With r²SCAN+rVV10, we obtain for GaC4N2H4I3 in P-1 a theoretical least direct gap with spin-orbit coupling of 2.37 eV.